Calculated properties

At the HSE06 on r2SCAN+rVV10 geometries level, a 3-monolayer WS₂ film with AbA–BcB–CaC stacking order (sites lettered from the bottom, anions in capitals, in an applied vertical field D/ε0, positive upward, atoms held fixed) (remark: not checked against measurements) shows an electronic contribution to the vertical polarizability per unit area over ε_0 (field derivative of the potential step) of 15.12 Å.
At the DFT-LDA level, few-layer MoS₂ (N = 3, stacking order AbA BcB AbA) (sites lettered from the bottom, anions in capitals, in an applied vertical field D/ε0, positive upward, atoms held fixed) (remark: not checked against measurements) shows an electronic contribution to the vertical polarizability per unit area over ε_0 (field derivative of the potential step) of 15.60 Å.
At the DFT-LDA level, an antiparallel bilayer of HfSe2 in AbC AcB stacking (sites lettered from the bottom, anions in capitals, in an applied vertical field D/ε0, positive upward, atoms held fixed) (remark: not checked against measurements; rough where the gap nearly closes) shows an electronic contribution to the vertical polarizability per unit area over ε_0 (field derivative of the potential step) of 10.59 Å.
At the r2SCAN+rVV10 level, a MoS₂ monolayer covered by a parallel-oriented WS₂ monolayer in AbA CaC registry (sites lettered from the bottom, anions in capitals, strained to a common lattice, in an applied vertical field D/ε0, positive upward, atoms held fixed) (remark: not checked against measurements) shows an electronic contribution to the vertical polarizability per unit area over ε_0 (field derivative of the potential step) of 10.20 Å.
At the rev-vdW-DF2 level, an antiparallel bilayer of MoSe2 on WSe2 in AbA BaB stacking (sites lettered from the bottom, anions in capitals, strained to a common lattice, in an applied vertical field D/ε0, positive upward, atoms held fixed) (remark: not checked against measurements) shows an electronic contribution to the vertical polarizability per unit area over ε_0 (field derivative of the potential step) of 11.35 Å.
At the DFT-LDA level, a 3-layer stack of InSe in AbbA CaaC AbbA stacking (sites lettered from the bottom, anions in capitals, in an applied vertical field D/ε0, positive upward, atoms held fixed) (remark: not checked against measurements) shows an electronic contribution to the vertical polarizability per unit area over ε_0 (field derivative of the potential step) of 21.90 Å.